Simulation summary

| Compound | Symmetry | Theory | Mean longitudinal polar phonon [meV] |
|---|---|---|---|
| strontium hafnium titanium oxide (Sr₃HfTi₂O₉) | P3̄m1, no. 164 | DFT-r2SCAN | 79 |
| barium cadmium oxide (BaCdO₂) | Pnma, no. 62 | DFT-r2SCAN | 52 |
| zinc-blende BeS | F-43m | DFT-r2SCAN | 84 |
| YLaO₂Se | P2₁/m, no. 11 | DFT-r2SCAN | 41 |